Task: estimate the rVV10 result for TlGaSSe (space group P63mc, hexagonal) ((0001) biaxial strain, ε = +3.6%).
Answer: strain normal to the (0001) plane -2.695 %